First-principles data

r2SCAN shifted to the HSE06 gap gives BaCrO4 in Pnma a n∞ of 2.02, an ion-clamped dielectric constant of 4.09, a refractive index at 589 nm of 2.09, a long-wavelength refractive-index anisotropy of 0.041, a Δn at 589 nm of 0.044 and an Abbe coefficient of 21. As measured, it has a refractive index of 1.96 (hashemite, at 589 nm, orthorhombic). r2SCAN+U predicts that BaFeF₆ in R3̄m, #166 has a width of the hyperbolic region of 0.19 eV and an average interband contribution to Im(ε) in the 800–2500 nm range of 0.02.